Q: What does DFT (r2SCAN) give for the (30-34)[1-210] symmetric tilt grain boundary in hcp Re (remark: may depend on the cell's size)?
A: The shortest Re-Re contact is 2.51 Å.